DFT results

DFT (r2SCAN) run on MgScCrS4 (001) surface (No. 74) finished: surface energy = 0.7 J m-2
r2SCAN+rVV10 run on ordered Sr0.5Ca0.5CO3 (102) surface (No. 26) finished: surface energy = 0.7 J m-2
DFT (r2SCAN) run on Nb2FeB2 (P4/mbm), (201) surface finished: surface energy = 3.0 J m-2
DFT (r2SCAN) run on Ho3AlC3 (201) surface (No. 62) finished: surface energy = 1.4 J m-2
DFT (r2SCAN) run on MnFe7 (114) surface (No. 139) finished: surface energy = 2.3 J m-2
r2SCAN+rVV10 run on ordered Cd0.5Zn0.5Te (112) surface (No. 115) finished: surface energy = 0.4 J m-2
DFT (r2SCAN) run on ordered Ta0.5Nb0.5Tc (111) surface (No. 225) finished: surface energy = 3.3 J m-2
DFT (r2SCAN) run on InGa7As8 (F-43m), (100) surface finished: surface energy = 0.9 J m-2
DFT (r2SCAN) run on L21 Fe2TiAl (210) surface finished: surface energy = 2.2 J m-2
DFT (r2SCAN) run on half-Heusler TiPdSn (210) surface (No. 216) finished: surface energy = 1.7 J m-2
DFT (r2SCAN) run on HfPdAl (011) surface (No. 38) finished: surface energy = 2.0 J m-2
DFT (r2SCAN) run on Mg9Si5 (P63/m), (11-20) surface finished: surface energy = 0.9 J m-2
DFT (r2SCAN) run on NbCoSn half-Heusler (111) surface, no spin (remark: may be polar) finished: surface energy = 2.2 J m-2
r2SCAN+rVV10 run on TeCl (001) surface (No. 12) finished: surface energy = 0.1 J m-2
DFT (r2SCAN) run on Pd3S8 (6-2-45) surface (No. 148) (remark: perhaps lowered by a distortion) finished: surface energy = 0.4 J m-2
DFT (r2SCAN) run on FeCo4Ni4 (301) surface (No. 139) finished: surface energy = 2.2 J m-2
DFT (r2SCAN) run on Hf2MoSi2 (211) surface (No. 127) finished: surface energy = 2.3 J m-2
DFT (PBEsol) run on CaNi2Ge2 (I4/mmm), (001) surface, another cut, no spin finished: surface energy = 1.3 J m-2
DFT (r2SCAN) run on BiTa2O6F (112) surface (No. 74) (remark: perhaps lowered by a distortion) finished: surface energy = 0.8 J m-2
DFT (r2SCAN) run on ThNi5P2 (121) surface (No. 71), no spin finished: surface energy = 1.5 J m-2
r2SCAN+rVV10 run on TiP2S6 (Fdd2), (111) surface (remark: may be polar) finished: surface energy = 0.3 J m-2
r2SCAN+rVV10 run on SiI2Br (111) surface (No. 62) finished: surface energy = 0.1 J m-2
DFT (r2SCAN) run on Zr5AgBi3 (11-20) surface (No. 193) finished: surface energy = 1.2 J m-2
r2SCAN+rVV10 run on Ge3Te4 (R-3m), (10-14) surface finished: surface energy = 0.4 J m-2
DFT (r2SCAN) run on NaBaBi (11-20) surface (No. 189) (remark: may be polar) finished: surface energy = 0.6 J m-2
DFT (r2SCAN) run on TcP3 (100) surface (No. 62) (remark: may be polar) finished: surface energy = 1.6 J m-2
DFT (r2SCAN) run on antiperovskite Ca3SbN (110) surface (remark: may be polar) finished: surface energy = 1.7 J m-2
DFT (r2SCAN) run on Eu3Pd3ZnAs4 (112) surface (No. 47) finished: surface energy = 0.7 J m-2
DFT (r2SCAN) run on Co3Ga2Ge (Cmmm), (131) surface finished: surface energy = 1.3 J m-2
r2SCAN+D4 run on C2Te2F6 (P21/c), (011) surface finished: surface energy = 0.1 J m-2
DFT (r2SCAN) run on SrReO4 (Pbcn), (010) surface finished: surface energy = 0.5 J m-2
DFT (r2SCAN) run on Fe6Ge5 (100) surface (No. 12) (remark: perhaps lowered by a distortion) finished: surface energy = 1.2 J m-2